Computed values

Pd3Cu2(101) surface in P4/mmm, slab thickness = 10.8 Å | r²SCAN | theoretical bandgap: 0.00 eV
LiAuH2 in R-3m | sX-LDA | theoretical bandgap: 1.41 eV
Li2PbS2Se in Cmc21 | GGA-PBEsol | theoretical bandgap: 1.14 eV
MnIr5(010) surface in Cmmm, slab thickness = 5.7 Å | HSE | theoretical bandgap: 0.00 eV
CuSbS in Pnma | HSE | theoretical bandgap: 0.67 eV
PbCdOCl2(010) surface in P21/c, slab thickness = 12.1 Å | HSE | theoretical bandgap: 4.56 eV
Hf2PtNiSi2 in R3m | HSE12s | theoretical bandgap: 1.00 eV
InBiS2 in R-3m | BEEF-vdW | theoretical bandgap: 0.00 eV